First-principles data

In experiments on PbO2 (β, P42/mnm), the optical gap is 1.7 eV. With WC, we obtain for pyrite-type PbO2 (remark: doubtful: so small a gap may close between the k-points) a computed band-gap energy of 0.04 eV.